ωB97M-V//r2SCAN+rVV10 gives trimethylindium adsorbed on a full inhibitor layer of (dimethylamino)trimethylsilane (bound by SiMe3(NMe2) + H* → SiC3H9* + C2H7N; 2.5 per nm²), less one molecule per cell, on a-HfO2 with a surface OH coverage of 6.7 per nm² (1.19 nm² supercell) (remark: not checked against measurements; one patch of a glass that a learned potential made) a molecular adsorption energy (negative if bound) of -1.32 eV.
transition-state theory on r2SCAN+rVV10 predicts that the reaction Ru(EtCp)(dmpd) → C14H19Ru* + H* (by C-H scission; Ru(EtCp)(dmpd) = (2,4-dimethylpentadienyl)(ethylcyclopentadienyl)ruthenium) at a full inhibitor layer of ethanol (bound by EtOH → C2H5O* + ½ H2; 5.7 per nm²), less one molecule per cell, on clean Ru(0001) surface (in-plane cell area 1.57 nm², pressure of the gas 10 Pa) (remark: not checked against measurements; the inhibitors move aside, over an unknown barrier; with estimated vibrations) has a Arrhenius activation energy of the reaction from the adsorbed state (250 °C) of 1.11 eV, a log10 of the prefactor of the reaction from the adsorbed state in s⁻¹ (250 °C) of 14.0, a log10 of the rate constant of the reaction from the adsorbed state in s⁻¹ (250 °C) of 3.3, a log10 of the reverse rate constant in s⁻¹ (250 °C) of 4.5 and a log10 of the reaction probability per collision (250 °C) of -10.4.